* Sc5Ga3N8 [Cmmm]: HSE06 hybrid DFT computed E_gap 1.87 eV
* PbVO3 [P21/m], no spin: HSE06 hybrid DFT computed E_gap 0.00 eV